DFT results

- InGaTe3 [P1], neutral Ga-on-In antisite, 30-atom cell, from the pure elements: DFT (LDA) (remark: doubtful: it includes the strain energy of another functional's geometry) ΔE$_f$ 0.13 eV
- rhombohedral Ge$_{13}$Si [R3], neutral Ge vacancy (site 5 of 5), 42-atom supercell, Si-rich conditions: DFT-HSE06 (remark: doubtful: it includes the strain energy of another functional's geometry) ΔE$_f$ 3.60 eV